PtSbAs (P2₁3) / HSE06 / computed energy band gap 0.4 eV
Rb₃As₂Cl₉ (P3̄m1) / HSE06 / computed energy band gap 3.1 eV
TiCuAuIn (I4̄m2) / HSE06 / computed energy band gap 0.0 eV
ZrGa₄ (P4/mmm), no spin / r²SCAN / computed energy band gap 0.0 eV
RaPo (Fm3̄m) / r2SCAN+rVV10 / computed energy band gap 2.0 eV
NaInSi₂P₄ (I4̄) / HSE06 / computed energy band gap 1.7 eV
Ag₃InF₆ (P2₁/c) / DD-RSH-CAM with spin-orbit coupling / computed energy band gap 5.3 eV
Nb₂MoSiTe₆ (Pnma) / optB86b-vdW / computed energy band gap 0.5 eV
orthorhombic beryllium silicon nitride (Pna2₁) / GW (G0W0 from r2SCAN) / computed energy band gap 7.4 eV
AgNiVO₄ (Pnma) / r2SCAN+rVV10 / computed energy band gap 2.0 eV
Ag₄Hg₄V₃O₁₂(PO₄) (C2) / HSE06 / computed energy band gap 2.9 eV
SrBON (P-1) / HSE06 / computed energy band gap 4.7 eV
Li₃W₂N₅ (Cmc2₁) / G0W0 with spin-orbit coupling / computed energy band gap 3.1 eV
NaHf8Cu4Si8As4Te2Se2Cl (I4/mmm) / r2SCAN+rVV10 / computed energy band gap 0.0 eV
Sr₂MgGeTe (P6₃/mmc) / HSE06 / computed energy band gap 0.8 eV
Na7TlCl8 (P4/mmm) / HSE06 / computed energy band gap 3.2 eV